{"formula": "a free-standing (-101) film of 8 cation layers cut from monoclinic (P21/c) HfO2", "case": "with 1 × (O replaced by 2 Cl) on each face per 35 Å² cell", "xc": "r2SCAN+rVV10", "remark": "not checked against measurements", "mean d(cation–Cl) for 1-coordinate Cl at the surface [Å]": 2.36, "average Bader charge of surface Cl bonded to 1 cation [e]": -0.62, "average bond length d_avg of surface Cl coordinated to 2 metal atoms [Å]": 2.58, "avg. Bader charge of surface Cl (CN = 2) [e]": -0.66, "average bond length d_avg of surface O coordinated to 3 metal atoms [Å]": 2.08, "avg. Bader charge of surface O (CN = 3) [e]": -1.29}
{"formula": "free-standing (111) slab of polar orthorhombic (Pca21) ZrO2 with 5 cation layers", "case": "top and bottom surfaces each losing 1 O per 46 Å² cell and gaining 2 Cl per O lost, polar direction c", "xc": "r2SCAN+rVV10", "remark": "not checked against measurements; it may have no barrier to the lower form; only metastable", "mean bond length of Cl bound to 1 cation (at the polarization's negative face) [Å]": 2.40, "mean Bader charge of Cl bound to 1 cation (at the polarization's negative face) [e]": -0.63, "average bond length of 3-fold coordinated Cl at the negative polar surface [Å]": 2.81, "mean Bader charge on Cl atoms coordinated to 3 cations on the negatively poled surface [e]": -0.70, "average bond length of 3-fold coordinated O at the negative polar surface [Å]": 2.16, "mean Bader charge on O atoms coordinated to 3 cations on the negatively poled surface [e]": -1.32}
{"formula": "free-standing (011) slab of polar orthorhombic (Pca21) Hf0.5Zr0.5O2 with 8 cation layers", "case": "c-axis polarization, alternating hafnium and zirconium planes, HCl uptake of 1 per 37 Å² per side", "xc": "r2SCAN+rVV10", "remark": "not checked against measurements; it may have no barrier to the lower form; only metastable", "mean bond length of Cl bound to 1 cation (at the polarization's negative face) [Å]": 2.39, "mean Bader charge of Cl bound to 1 cation (at the polarization's negative face) [e]": -0.64, "average bond length of 2-fold coordinated O at the negative polar surface [Å]": 2.02, "mean Bader charge on O atoms coordinated to 2 cations on the negatively poled surface [e]": -1.26, "average bond length of 3-fold coordinated O at the negative polar surface [Å]": 2.09, "mean Bader charge on O atoms coordinated to 3 cations on the negatively poled surface [e]": -1.29}